TeSe (space group P212121), (001) surface, 5.6 Å film by DFT-LDA (remark: doubtful: it includes the strain energy of another functional's geometry) → surface formation energy 0.2 J m⁻²
Fe2Co3Pt2Ni (space group C2), Ag_Ni center, 1 in 4 by r2SCAN meta-GGA → density of electronic states g(E) within roughly 0.4 eV on either side of the Fermi level 0.718 states/eV per atom, DOS spin polarization near E_F -65.31 %, total spin magnetic moment of the cell 50.38 Bohr magnetons, largest on-site spin moment 3.102 Bohr magnetons
ilmenite-type NaMnCl3, (10-11) surface, 10.8 Å film by GGA-PBEsol → ionisation energy 5.2 eV
Mg2Ga (space group P-62m), (10-10) surface, 9.4 Å film by r2SCAN meta-GGA → vacuum work function 3.3 eV
Ba2IrAgC (space group P4/mmm), V_C^{0} center, 30-atom cell, from the pure elements by TM (remark: doubtful: it includes the strain energy of another functional's geometry) → defect formation enthalpy ΔH_f 1.0 eV
Cr3GeC (space group Cmcm), Si substituting for Ge, 1 in 6 by PBEsol+DMFT → largest paramagnetic-state d-shell local moment at long times 0.720 Bohr magnetons, maximum short-time (τ = 0) d-shell moment 2.060 Bohr magnetons
Zr2V3Pt (space group P63/mmc), (10-10) surface, 4.4 Å film by HSE06 hybrid DFT → vacuum work function 3.4 eV
GaAl2BAs4 (space group R3m), V_Al^{0} center (site 1 of 2), 32-atom cell by HSE12 (remark: doubtful: the moment doesn't fit the electron count, so bands are partly filled on this k-mesh) → calculated energy separation between the highest filled and lowest empty states 0.000 eV, total spin magnetic moment of the cell 2 Bohr magnetons, largest on-site spin moment 0.391 Bohr magnetons
Sc4Ru2NiGa (space group R-3m), Sc_Ni^{0} center, 32-atom cell, from the pure elements by r2SCAN meta-GGA → defect formation enthalpy ΔH_f 1.8 eV
MnCr2WO8 (space group Cmmm) by r²SCAN-L → net spin moment 0.7 μB per atom
TaNb6 (space group I4/mmm) by SevenNet-0 (machine-learned potential) → wavenumber of the lowest-lying optical phonon at the Brillouin zone centre (negative if imaginary) 37.55 cm⁻¹
HfCu2Si2 (space group I4/mmm), (100) surface, 5.5 Å film by GGA-PBEsol → surface formation energy 1.9 J m⁻²
Li2Cu2TiS4 (space group I-42m), (001) surface, 5.6 Å film by PBEsol+DMFT → largest paramagnetic-state d-shell local moment at long times 0.000 Bohr magnetons, maximum short-time (τ = 0) d-shell moment 1.508 Bohr magnetons
Ca2PtO4 (space group Pbam), N_O center (next to 2 Pt), 1 in 16 by GGA-PBEsol → ΔE_sub 3.2 eV
HfZrSn (space group P-62m), (10-10) surface, 6.7 Å film by r²SCAN+SOC → vacuum work function 3.9 eV
GaAlSb2 (space group C222), neutral Sb-on-Ga antisite (site 1 of 2), 24-atom cell, from the pure elements by WC (remark: doubtful: it includes the strain energy of another functional's geometry) → defect formation enthalpy ΔH_f 1.8 eV
Nb2CrMn (space group Fm-3m) by PET-OMat-S (machine-learned potential) → G_H 72.40 GPa, Hill Young's modulus E_H 193.9 GPa, stiffness matrix element C11 347.0 GPa, stiffness matrix element C12 128.0 GPa, stiffness matrix element C44 54.56 GPa, isotropic Poisson ratio (VRH) 0.339
Ti4Nb3C3N4 (space group I4mm) by GGA-PBEsol → enthalpy of formation -1.3 eV/atom
Na3Sr3As2Sb (space group P-62m) by MACE-MPA-0+D3(BJ) (machine-learned potential) → enthalpy of formation -0.9 eV/atom
Al3PAsSb (space group C2221), Mg_Al center (next to 2 P and 2 Sb), 1 in 12 by HSE06 hybrid DFT → calculated largest energy gap near the Fermi level 1.540 eV, calculated energy separation between the highest filled and lowest empty states 0.000 eV
Cs2NbBr2I4 (space group I4/mmm), neutral Br interstitial, 36-atom cell by DFT-LDA → density of electronic states g(E) within roughly 0.4 eV on either side of the Fermi level 0.736 states/eV per atom
Sr2LaRh (space group R3m), (11-20) surface, 10.4 Å film by HSE06 hybrid DFT → density of electronic states g(E) within roughly 0.2 eV on either side of the Fermi level 0.683 states/eV per atom
TaW3 (space group Immm) by EAM (force field) → G_H 130.2 GPa, Hill Young's modulus E_H 337.2 GPa, isotropic Poisson ratio (VRH) 0.295, polycrystalline P-wave velocity 4.898 km/s, transverse elastic wave velocity in the polycrystal 2.642 km/s, θ_D^el 346.3 K
Cu3AgSb4S8 (space group Pm) by r²SCANh → calculated E_g 1.6 eV